Computed values

1. Ni₂N (P4/mmm, #123): GGA-PBEsol phonon-limited resistivity at 300 K along the best direction 31.64 μΩ cm, ratio of the highest to the lowest resistivity by direction 1.68, phonon-limited resistivity at 77 K by Ziman's formula 6.71 μΩ cm, rise of the phonon-limited resistivity with temperature at 300 K 0.385 % per K, Drude lifetime of the electrons at 300 K 4.6 fs, plasma energy in PBEsol 4.96 eV
2. Ba₂Ag₆As₅ (I4/mmm, #139): r²SCAN net moment 0.00 μB/atom
3. Lu2(CN2)3 (R-3c): r²SCAN density 4.63 g/cm³, energy above competing phases -161 meV/atom, cohesive energy 6.37 eV/atom
4. ScZr₄N (C2/c, #15), (310) surface: r²SCAN surface energy 1.80 J/m2